DFT results

| Crystal | Symmetry | System | Functional | Remark | Result |
|---|---|---|---|---|---|
| SrBi2S6 | P-31m | - | DFT-r2SCAN | - | atomic volume 28 Å³ per atom |
| Pd2B | Pnnm | P substituting for B, 1 in 8 | DFT-HSE06 | - | D(E) averaged from about 0.4 eV below to about 0.4 eV above EF 0.194 states/eV per atom |
| potassium germyl | P21/m | - | DFT-HSE06 | - | computed bandgap energy 3.2 eV |
| Cs2UI4Br2 | I4/mmm | - | DFT-PBEsol | - | maximum site-projected spin moment 1.947 μ_B |
| MgRu2Al3 | P4/mmm | Ca_Mg, site fraction 1/9 | DFT-r2SCAN | doubtful | D(E) averaged from about 0.4 eV below to about 0.4 eV above EF 0.243 states/eV per atom |
| Ruddlesden-Popper strontium orthotitanate | I4/mmm | Se_O (next to 2 Ti), site fraction 1/20 | DFT-PBEsol | - | energy of substitution 6.1 eV |
| Zr2Fe3Si | P63/mmc | (10-10) face, 12.8 Å thick film | r²SCAN+rVV10 | - | magnetic moment 0.9 μB/atom |
| ScAl5N6 | P31m | neutral O_i, 36-atom supercell | HLE17 | - | computed largest eigenvalue gap in the neighborhood of the Fermi level 3.811 eV; computed E_LUMO − E_HOMO 3.811 eV |
| FeCoPt | P-6m2 | (11-20) face, 6.1 Å thick film | DFT-r2SCAN | - | D(E) averaged from about 0.2 eV below to about 0.2 eV above EF 0.726 states/eV per atom; spin polarization around the Fermi energy -64.17 %; maximum site-projected spin moment 3.163 μ_B |
| Hf3Al2 | P42/mnm | (100) surface, 11.2 Å film | DFT-r2SCAN | - | specific surface energy 2.1 J m-2 |
| LuBiO4 | P2/c | (001) surface, 10.8 Å film | DFT-HSE06 | - | conduction band minimum below the vacuum level 5.9 eV |
| HfZrGa2 | I41md | (110) face, 5.4 Å thick film | TM | - | D(E) averaged from about 0.2 eV below to about 0.2 eV above EF 0.788 states/eV per atom |